ωB97M-V//r²SCAN+rVV10 run on GaEt3 adsorbed on AlN(0001), with NH2 on three in four of the top Al atoms and NH3 on the rest, coverage 1.00 per nm², intact (remark: not checked against measurements; the slab has an unscreened polarization field) finished: adsorption energy (negative if bound) = -0.99 eV
transition-state theory on rev-vdW-DF2//r²SCAN+rVV10 run on hydroxylated (101) face of α-cristobalite (SiO2) bearing 4.9 Q³ silanols per nm², etch step (*NH)(*O)2SiF + HF(g) + H2O(g) → (*NH)(*O)SiF2 + *OH + H2O(g) (HF breaking the Si-O back bond, with H2O as the proton's relay; NH in place of one of the site's O neighbours), 1.63 nm² cell (remark: r2SCAN+rVV10 missed its lab check on barriers; the products lie above the transition state) finished: log10 of the rate constant of crossing the barrier in s⁻¹ (from the adsorbed state, 25 °C) = -9.2, log10 of the rate constant of crossing the barrier in s⁻¹ (from the adsorbed state, 250 °C) = -0.3, log10 of the rate constant of crossing the barrier in s⁻¹ (from the adsorbed state, 600 °C) = 4.4
ωB97M-V//ωB97X-D3(BJ) run on gas-phase dissociation SnH(vinyl)⁺ (rearranged) → Sn(vinyl)⁺ + H (remark: not checked against measurements) finished: dissociation energy at 0 K = 2.72 eV
harmonic transition-state theory on rev-vdW-DF2 run on I2(a) → 2 I(a) step on a NiSi2(111) slab with Si termination (remark: this method missed its lab check on barriers; no saddle was found on the path) finished: log10 of the backward rate constant in s⁻¹ (300 °C, per site at unit coverages) = -2.8, log10 of the reaction probability per collision from the gas (300 °C) = 0.0